First-principles data

r2SCAN+rVV10 gives the band of the symmetric N-H stretch of weakly hydrogen-bonded NH2 bonded to N (mixed with the N-H stretch of NH bonded to Mo and N; one mode per cell) at the reacting site after the step O-MoCl4* + N2H4 → O-MoCl3(NHNH2)* + HCl (earlier: MoCl5 binds at O-H and loses Cl as HCl) on hydroxylated (101) face of α-cristobalite SiO₂ with 4.9 OH nm⁻² present as single silanols (A_cell = 1.6 nm²) (remark: the product may have lower forms) a mean bond length ⟨r⟩ of the stretching bonds of 1.014 Å, a Cartesian force constant of the bonded pair projected onto the bond axis of 41.3 eV/Å², a participation of the named motion in the band of 77 % and a H···O hydrogen-bond length of 2.31 Å.